DFT results

| Formula | Symmetry | Method | Result |
|---|---|---|---|
| Zr₂Pt₂Au | P4/mbm, No. 127 | DFT (r2SCAN) | 11 component of the elastic stiffness tensor in Voigt notation 231 GPa; 12 component of the elastic stiffness tensor in Voigt notation 146 GPa; 13 component of the elastic stiffness tensor in Voigt notation 142 GPa; 33 component of the elastic stiffness tensor in Voigt notation 223 GPa; 44 component of the elastic stiffness tensor in Voigt notation 61.8 GPa; 66 component of the elastic stiffness tensor in Voigt notation 71.9 GPa |
| Zr₃S | Cmcm, No. 63 | DFT (r2SCAN) | 11 component of the elastic stiffness tensor in Voigt notation 205 GPa; 12 component of the elastic stiffness tensor in Voigt notation 64.7 GPa; 13 component of the elastic stiffness tensor in Voigt notation 109 GPa; 22 component of the elastic stiffness tensor in Voigt notation 195 GPa; 23 component of the elastic stiffness tensor in Voigt notation 91.7 GPa; 33 component of the elastic stiffness tensor in Voigt notation 181 GPa |
| GaPSe2S2 | P1 | r²SCAN+rVV10 | 45 component of the elastic stiffness tensor in Voigt notation -0.2 GPa; 46 component of the elastic stiffness tensor in Voigt notation -1.0 GPa; 56 component of the elastic stiffness tensor in Voigt notation 2.4 GPa |
| Y₃Sb₂Te | Immm, No. 71 | r²SCAN+rVV10 | 44 component of the elastic stiffness tensor in Voigt notation 27.5 GPa; 55 component of the elastic stiffness tensor in Voigt notation 72.4 GPa; 66 component of the elastic stiffness tensor in Voigt notation 27.6 GPa |
| H₂SO₄ | C2/c, No. 15 | r²SCAN+rVV10 | 11 component of the elastic stiffness tensor in Voigt notation 77.7 GPa; 12 component of the elastic stiffness tensor in Voigt notation 15.9 GPa; 13 component of the elastic stiffness tensor in Voigt notation 4.3 GPa; 22 component of the elastic stiffness tensor in Voigt notation 22.8 GPa; 23 component of the elastic stiffness tensor in Voigt notation 12.7 GPa; 33 component of the elastic stiffness tensor in Voigt notation 26.3 GPa |
| Lu₂FeC₄ | Ibam, No. 72 | DFT (r2SCAN) | 11 component of the elastic stiffness tensor in Voigt notation 364 GPa; 12 component of the elastic stiffness tensor in Voigt notation 149 GPa; 13 component of the elastic stiffness tensor in Voigt notation 53.7 GPa; 22 component of the elastic stiffness tensor in Voigt notation 214 GPa; 23 component of the elastic stiffness tensor in Voigt notation 72.4 GPa; 33 component of the elastic stiffness tensor in Voigt notation 380 GPa |
| NiV₉O₁₅ | P-1, No. 2 | r²SCAN+U | 45 component of the elastic stiffness tensor in Voigt notation 1.6 GPa; 46 component of the elastic stiffness tensor in Voigt notation -2.5 GPa; 56 component of the elastic stiffness tensor in Voigt notation -0.1 GPa |
| Tl3Sc2SbS6 | C2/m | DFT (r2SCAN) | 46 component of the elastic stiffness tensor in Voigt notation 12.0 GPa |
| Pu2C3-type Th₂C₃ | - | DFT (r2SCAN) | 11 component of the elastic stiffness tensor in Voigt notation 277 GPa; 12 component of the elastic stiffness tensor in Voigt notation 87.5 GPa; 44 component of the elastic stiffness tensor in Voigt notation 81.4 GPa |
| C₁₀H₅ClO₃ | P-1, No. 2 | r²SCAN+rVV10 | 24 component of the elastic stiffness tensor in Voigt notation -2.4 GPa; 25 component of the elastic stiffness tensor in Voigt notation -0.2 GPa; 26 component of the elastic stiffness tensor in Voigt notation 1.3 GPa; 34 component of the elastic stiffness tensor in Voigt notation 6.2 GPa; 35 component of the elastic stiffness tensor in Voigt notation 1.0 GPa; 36 component of the elastic stiffness tensor in Voigt notation 0.5 GPa |
| TiCo₃Al₂ | Cmmm, No. 65 | DFT (r2SCAN) | 44 component of the elastic stiffness tensor in Voigt notation 129 GPa; 55 component of the elastic stiffness tensor in Voigt notation 130 GPa; 66 component of the elastic stiffness tensor in Voigt notation 85.7 GPa |
| La₂Ta₃O₈S₂ | Pnnm, No. 58 | DFT (r2SCAN) | 11 component of the elastic stiffness tensor in Voigt notation 285 GPa; 12 component of the elastic stiffness tensor in Voigt notation 94.0 GPa; 13 component of the elastic stiffness tensor in Voigt notation 84.4 GPa; 22 component of the elastic stiffness tensor in Voigt notation 179 GPa; 23 component of the elastic stiffness tensor in Voigt notation 116 GPa; 33 component of the elastic stiffness tensor in Voigt notation 335 GPa |